Computed values

diamond cubic silicon (#227), magnesium at a substitutional site (Mg_{Si}), charge +1, spin 3/2, about Td symmetry, nucleus: Si with 4 Si at 2.35 to 2.36 Å, 5.93 Å from the atom with the most spin, mean of 12 alike by DFT-HSE06 → net unpaired spin inside the atomic Voronoi polyhedron 0.036 electrons, local s-channel spin population (PAW-sphere projection) 0.002 electrons, local p-channel spin population (PAW-sphere projection) 0.015 electrons, d-projected spin magnetization within the atom's PAW sphere 0.001 electrons
ferroelectric orthorhombic hafnia, vacant hafnium site (Vac_{Hf}), charge -1, spin 1/2, about C1 symmetry, nucleus: Hf with 7 O at 1.98 to 2.27 Å, 4.59 Å from the atom with the most spin by DFT-HSE06 (remark: the state is in doubt; the electron may be partly the host's own) → net unpaired spin inside the atomic Voronoi polyhedron 0.000 electrons
4H-silicon carbide, manganese atom occupying a silicon lattice site (Mn_{Si}), 4H polytype, charge 0, spin 3/2, on the hexagonal site of Si, about C3v symmetry, nucleus: C with 4 Si at 1.87 to 1.89 Å, 4.76 Å from the atom with the most spin, mean of 3 alike by r²SCAN on HSE06 geometries (remark: may be spin-contaminated) → net unpaired spin inside the atomic Voronoi polyhedron 0.006 electrons